DFT results

Co_3 on hydroxylated m-HfO2(-111) (2.3 terminal and 2.3 bridging OH groups per nm²), energetically preferred 3D or upright adsorption geometry by r2SCAN+rVV10 -> shortest Co-Co bond length in the cluster 2.20 Å, nearest-neighbour distance to surface O 1.88 Å, overall charge state of the cluster from Bader charge analysis 0.25 e, sum of the Hirshfeld spin moments of the cluster atoms 5.4 μ_B, E_adh (vs. isolated cluster at its as-adsorbed geometry, positive if bound) 3.56 eV
Co_5/m-ZrO2(-111) (clean surface), energetically preferred 3D or upright adsorption geometry by r2SCAN+rVV10 -> shortest Co-Co bond length in the cluster 2.20 Å, nearest-neighbour distance to surface O 1.91 Å, overall charge state of the cluster from Bader charge analysis 0.61 e, sum of the Hirshfeld spin moments of the cluster atoms 9.2 μ_B, E_adh (vs. isolated cluster at its as-adsorbed geometry, positive if bound) 6.15 eV
Co_3 on the α-cristobalite SiO2(101) surface, surface Cl concentration 4.9 nm⁻², most favorable lying-down configuration by r2SCAN+rVV10 (remark: the flat form may be barely stable, or a saddle) -> shortest Co-Co bond length in the cluster 2.22 Å, nearest-neighbour distance to surface Cl 2.31 Å, overall charge state of the cluster from Bader charge analysis 0.15 e, sum of the Hirshfeld spin moments of the cluster atoms 5.1 μ_B, E_adh (vs. isolated cluster at its as-adsorbed geometry, positive if bound) 0.76 eV